{"formula": "c-elemental silicon", "case": "(F_{i} + F_{i}) complex, charge 0, atom: F with 2 Si at 1.74 to 2.13 Å and 1 F at 2.19 Å, part of the defect", "xc": "r2SCAN ΔSCF", "remark": "such values missed their lab check, which had only other elements; one k-point can split like atoms by about 0.3 eV", "core-level F 1s binding-energy shift (relative to interstitial F at charge +1) [eV]": -2.18, "initial-state part of the F 1s shift (relative to interstitial F at charge +1) [eV]": -1.92, "final-state (screening) part of the F 1s shift (relative to interstitial F at charge +1) [eV]": -0.26}
{"formula": "pristine (-111) facet of m-HfO2", "case": "F atom (bonded to 3 Hf of the surface) of reacted F2 (split into 2 × F (on Hf)), coverage 0.76 per nm²", "xc": "PBEsol ΔSCF on r2SCAN+rVV10 geometries", "remark": "not checked against measurements; other products may be lower", "core-level F 1s binding-energy shift (relative to F bonded to F in gaseous F2) [eV]": -7.51}
{"formula": "dried amorphous SiO2, with strained, exposed Si and 1.4 free OH per nm²", "case": "F atom (bonded to Si of the surface; one of 2 alike) of reacted ClF3 (split into ClFO (with O from the slab, with no bond to the surface) and 2 × F (on Si)), coverage 0.69 per nm²", "xc": "HSE06 ΔSCF on r2SCAN+rVV10 geometries", "remark": "not checked against measurements; one small patch, and a learned potential made the glass; the surface is metastable, as it has a lower form; other products may be lower", "core-level F 1s binding-energy shift (relative to F bonded to Cl in gaseous ClF3, the mean over its unlike such atoms) [eV]": -0.68}
{"formula": "pristine Ru(0001)", "case": "F atom (bonded to 3 Ru of the surface; one of 3 alike) of the adsorbed product of the step WF4* → WF3* + F* (earlier: WF6 dissociates at its bond to F, then the fragment gives F to the face), coverage 0.99 per nm²", "xc": "r2SCAN ΔSCF on r2SCAN+rVV10 geometries", "remark": "not checked against measurements; the product may have lower forms", "core-level F 1s binding-energy shift (relative to F bonded to W in gaseous WF6, after adding the adsorbate-free surface's work function) [eV]": -5.20, "initial-state part of the F 1s shift (relative to F bonded to W in gaseous WF6, after adding the adsorbate-free surface's work function) [eV]": -1.64, "final-state (screening) part of the F 1s shift (relative to F bonded to W in gaseous WF6, after adding the adsorbate-free surface's work function) [eV]": -3.56}
{"formula": "zinc blende Si0.5Ge0.5", "sg": "F-43m", "case": "F_{i}, an ordered alloy, charge +1, atom: F with 1 Si at 1.69 Å and 1 Ge at 1.97 Å, part of the defect", "xc": "r2SCAN ΔSCF", "remark": "such values missed their lab check, which had only other elements; metastable, as the same atoms form a lower defect; one k-point can split like atoms by about 0.3 eV", "core-level F 1s binding-energy shift (relative to interstitial F at charge -1) [eV]": 3.43, "initial-state part of the F 1s shift (relative to interstitial F at charge -1) [eV]": 2.91, "final-state (screening) part of the F 1s shift (relative to interstitial F at charge -1) [eV]": 0.52}
{"formula": "bare TiN(100)", "case": "F atom (bonded to Ti of the surface; one of 2 alike) of reacted XeF2 (split into Xe (on Ti) and 2 × F (on Ti)), coverage 0.86 per nm²", "xc": "r2SCAN ΔSCF on r2SCAN+rVV10 geometries", "remark": "not checked against measurements; other products may be lower", "core-level F 1s binding-energy shift (relative to F bonded to Xe in gaseous XeF2, after adding the adsorbate-free surface's work function) [eV]": -4.62, "initial-state part of the F 1s shift (relative to F bonded to Xe in gaseous XeF2, after adding the adsorbate-free surface's work function) [eV]": -2.27, "final-state (screening) part of the F 1s shift (relative to F bonded to Xe in gaseous XeF2, after adding the adsorbate-free surface's work function) [eV]": -2.35}
{"formula": "pristine Mo(110)", "case": "F atom (bonded to 2 Mo of the surface) of the adsorbed product of the step WF5* → WF4* + F* (earlier: WF6 dissociates at its bond to F), coverage 0.89 per nm²", "xc": "PBEsol ΔSCF on r2SCAN+rVV10 geometries", "remark": "not checked against measurements; the product may have lower forms", "core-level F 1s binding-energy shift (relative to F bonded to W in gaseous WF6, after adding the adsorbate-free surface's work function) [eV]": -4.36}
{"formula": "a-Al2O3 with OH coverage of 7.2 nm⁻²", "case": "F atom (bonded to Cl; one of 2 alike) of intact adsorbed ClF3, coverage 0.90 per nm²", "xc": "PBEsol ΔSCF on r2SCAN+rVV10 geometries", "remark": "not checked against measurements; one small patch, and a learned potential made the glass; the surface is metastable, as it has a lower form; at best metastable, as a reacted form is lower; less sure, as electrons probably drifted into a level that the hole pulls down", "core-level F 1s binding-energy shift (relative to F bonded to Cl in gaseous ClF3, 1.71 Å from its heavy neighbour) [eV]": -1.78}